Calculated properties

Formula  Symmetry  Case  Theory  Remark  Result
two-atom system of uncharged Ga and Pb in free space  -  lowest potential curve found, separated-atom asymptote set to zero  scalar-relativistic PBE0  not checked against measurements; lacks spin-orbit coupling, which matters here  interaction energy at a separation of 1.1 Å 134.0 eV; interaction energy at a separation of 1.2 Å 84.68 eV; interaction energy at a separation of 1.3 Å 54.06 eV; interaction energy at a separation of 1.4 Å 34.70 eV; interaction energy at a separation of 1.5 Å 22.25 eV; interaction energy at a separation of 1.6 Å 14.12 eV
amorphous form of Ga2O3  -  Ga atom (bonded to 5 O; to 6 O without the defect; 2.13 Å from the defect) at an O vacancy holding one H (charge +1; as H on metal; the missing O was bonded to 4 Ga; nearest metals Ga at 1.8 Å, Ga at 2.1 Å, Ga at 2.2 Å, Ga at 2.3 Å and Ga at 3.4 Å)  r2SCAN  not checked against measurements; a learned potential made the glass; without the cell's charged background, about 0.2 eV higher per unit of positive charge; with the core hole its sign may differ  Ga 1s binding energy shift in the initial-state approximation, relative to the Ga mean in the pristine film 0.53 eV; defect-induced initial-state shift in the Ga 1s binding energy of the same atom 0.50 eV
gaseous Fe(C2Me2)(CO)3  -  name: (2-butyne)tricarbonyliron  ωB97M-V//ωB97X-D3(BJ)  -  weight of Fe-centered 3d orbitals in the vertical-ionization hole orbital 75 %; weight of C-centered 2p orbitals in the vertical-ionization hole orbital 13 %; weight of O-centered 2p orbitals in the vertical-ionization hole orbital 9 %; r_rms (ionized orbital, vertical ionization) 1.3 Å
reaction (Cp)* → CHCHCHCHCH* on Ni/Si-terminated NiSi(010) (axes b < a < c)  -  -  RPBE//rev-vdW-DF2  the barrier may be too low, as DFT didn't follow the whole path  transition-state energy relative to the adsorbed reactant 1.32 eV
Pca2₁ HfO2 with Lu on 3.12% and Ta on 3.12% of the cation sites  -  fully relaxed, one Hf30LuTaO64 SQS, lowest unconstrained polarization switching pathway found for 32 f.u.  r2SCAN+rVV10  -  transition-state cell volume normalised by the number of cation sites 32.90 Å³; computed E_gap (at the transition state) 4.26 eV
Nb  Im-3m  jump of one host Nb atom into a neighboring Nb vacancy, 2.86 Å jump with fractional vector 0.5, 0.5, 0.5  r2SCAN + a wind-force scattering model  this method missed its lab check; its sign is often wrong in transition metals  electron-wind coefficient K = Z*_wind ρ for current along the jump (negative for a push along the electron flow) 124 μΩ-cm
*CH2OH → *CHOH + *H over Cu(111)  -  -  r2SCAN+rVV10//rev-vdW-DF2  the same calculation in rev-vdW-DF2 missed its lab check  transition-state energy relative to the adsorbed reactant 0.91 eV
the aqueous equilibrium [TaO(C2H4NO2)(OH)2(H2O)] + C2H5NO2 ⇌ [TaO(C2H4NO2)2(OH)(H2O)] + H2O  -  ligand, in any protonation state: glycinate  r2SCAN-D4/SMD//B3LYP-D4 with 12 explicit outer waters  not checked against measurements, and ωB97M-V/SMD's mean absolute error on binding constants is 1.8 log units  log K value for the reaction at 25 °C -1.8
Σ83 (119)[1-10] symmetric tilt grain boundary in fluorite CoSi2  -  -  r2SCAN  not checked against measurements; may include another fault beside the boundary; a lower structure may exist  work of separation from the relaxed surface energies of the pristine crystal 3.93 J/m²
thermal ALD of Al3Ta on Al-terminated Al3Ta(110) from TaCl5, then Al(CH3)2Cl, then H2  -  doses: 10 Pa for 2 s then 100 Pa for 10 s then 100 Pa for 10 s, with 5 s purges  a mean-field microkinetic model on optB88-vdW//rev-vdW-DF2 (worse than guessing on published processes)  this model missed its lab check; saturation is unsure, as dense layers rebuild the surface; no growth of Al3Ta, with solid TaC favoured; that may be false, as this functional puts deposition too far uphill; not yet steady  net GPC (Al, 100 °C) -0.048 atoms/nm²; net GPC (Ta, 100 °C) 0.029 atoms/nm²; net GPC (Al, 200 °C) 0.00 atoms/nm²; net GPC (Ta, 200 °C) 0.00 atoms/nm²
*CH3CH2CH2 → *CH3CH2CH + *H on TaSi2(10-12) (Si-terminated)  -  -  harmonic transition-state theory on rev-vdW-DF2  this method missed its lab check on barriers  log10 of the forward rate constant in s⁻¹ at 200 °C 6.0; log10 of the forward rate constant in s⁻¹ at 300 °C 7.2; log10 of the forward rate constant in s⁻¹ at 400 °C 8.0; log10 of the reverse reaction rate per site in s⁻¹ at unit coverages and 300 °C 8.1
AlN  No. 186  B4 structure, tensile axis ∥ [2-1-10], uniaxial stress state  r2SCAN  -  transverse strain ε⊥ orthogonal to [0001] and the load under an applied tensile strain of 15% -5.2 %; transverse strain ε⊥ orthogonal to [0001] and the load under an applied tensile strain of 16.5% -5.8 %; transverse strain ε⊥ orthogonal to [0001] and the load under an applied tensile strain of 17% -6.1 %; transverse strain ε⊥ orthogonal to [0001] and the load under an applied tensile strain of 17.5% -6.2 %; transverse strain ε⊥ orthogonal to [0001] and the load under an applied tensile strain of 17.8% -6.0 %